Crystal	Space group	System	Theory	Remark	Result	measured
Mg₂Tl	#157	neutral Tl vacancy (VTl) (site 1 of 2), supercell of 54 atoms, under magnesium-rich conditions	HSE	doubtful: it includes the strain energy of another functional's geometry	formation enthalpy 0.58 eV	-
Ga₃AlP₂Sb₂	#160	Zn atom occupying a Ga lattice site (ZnGa) (site 1 of 3), substituted fraction x = 1/12	r²SCAN	-	unit-cell edge length a 4.077 Å; lattice parameter c 40.68 Å; average distance from the dopant site to its 4 nearest neighbors 2.487 Å; relative variation of the volume per atom -0.686 %	-
ZnCu2Al2Te6	P1	-	GGA-PBEsol	-	volume 27.7 Å³/atom	-
K2ThAu2Te4	C2/m	-	r²SCAN	doubtful	electron effective mass m* 0.70 m_e	-
Y₂Ni₄AlSi₃	#115	neutral Al on the Si site (AlSi) (4-fold site), supercell of 30 atoms	r²SCAN	-	density of states within about 0.4 eV of the Fermi energy 0.604 states/eV per atom	-
Ag₂AlGaSSe₃	#1	-	HSEsol	-	strong optical absorption onset E_onset at 10 μm⁻¹ 3.191 eV; reflectivity R(λ = 589 nm) 21.90 %; refractive index n (λ = 589 nm) 2.757; extinction coefficient κ (λ = 589 nm) 0.075; refractive index n (λ = 193 nm) 2.455; extinction coefficient κ (λ = 193 nm) 1.541	-
Ga₃Al₂P₂Sb₃	#160	neutral Sb on the Ga site (SbGa) (next to 1 P and 3 Sb), supercell of 30 atoms	LDA	doubtful: the average over energy may be far from the value at the Fermi level itself, and can even change the other way	density of states within about 0.4 eV of the Fermi energy 0.122 states/eV per atom	-
MgLi₂SiSeS₃	#8	-	GGA-PBEsol	doubtful	direction-averaged hole mass m_h (harmonic mean) 1.373 m_e	-
ZrTiSe₄	#10	S atom occupying a Se lattice site (SSe) (next to 2 Ti and 1 Zr), substituted fraction x = 1/16	r2SCAN+D3(BJ)	-	unit-cell edge length a 6.077 Å; cell length b 3.660 Å; lattice parameter c 6.346 Å; average distance from the dopant site to its 3 nearest neighbors 2.475 Å; relative variation of the volume per atom -0.651 %	-
MoSTe	#187	-	r2SCAN+rVV10	-	unit-cell edge length a 3.343 Å; lattice parameter c 13.33 Å	-
MnAu5Cu6	Immm	(001) surface, 5.9 Å film	GGA-PBEsol	-	specific surface energy 1.40 J m-2	-
TlAuSe	C2/m	P substituting for Se, 1 in 12	WC	-	density of states within about 0.4 eV of the Fermi energy 0.186 states/eV per atom	-
MgIrGe	P4/nmm	(100) surface, 8.2 Å film	HSE	-	workfunction 4.31 eV	-
Fe3Al	I4/mmm	(100) surface, 6.0 Å film	HSE	-	computed VBM–CBM gap 0.00 eV	bulk Fe3Al (Fm-3m): band gap 0 eV (metallic, no gap)
BaRhIn2	-	(001) film, about 8 Å thick, with Ga for the outermost In	GGA-PBEsol	-	mean NN distance 2.640 Å; thickness d from the bottommost to the topmost atom 6.127 Å; nearest-neighbour separation between a substitutional atom and the host film 2.468 Å	-
hexagonal Gd₂O₃	#164	(0001) facet, thickness t = 17.5 Å	GGA-PBEsol	-	E_vac − E_CBM 2.85 eV	Gd2O3 (Ia-3): electron affinity 2.5 eV